- adsorbate-free Ru(0001), reaction TiCl4 → TiCl3* + Cl* (dissociative adsorption), surface supercell of 1.01 nm²: RPBE//r2SCAN+rVV10 (remark: not checked against measurements; other bonds change too) reaction energy (from the separated reactants to the product) -0.94 eV